1. Sn11Si in C2: r2SCAN (remark: doubtful: two programs disagree under PBEsol) energy of mixing from Si and Sn in the P43212 structure 34.61 meV/atom